DFT results

- zinc-blende GeSi (F$\bar{4}$3m, no. 216), lead dopant on a silicon site (Pb$_{Si}$), ordered cell, neutral defect: HSE06 Pb–Ge distance to the 4 nearest Ge neighbors 2.61 Å, force constant k of the Pb–Ge stretch (4 nearest Ge atoms) 7.9 eV/Å²
- germanium (Ge), substitutional lead (Pb$_{Ge}$), uncharged: r2SCAN Pb–Ge distance to the 4 nearest Ge neighbors 2.64 Å, force constant k of the Pb–Ge stretch (4 nearest Ge atoms) 7.1 eV/Å²